Simulation summary

monoclinic SnGe2Te6 (C2/c, no. 15) was studied in GGA-PBEsol, where its elastic Debye temperature θ_D equals 130.3 K.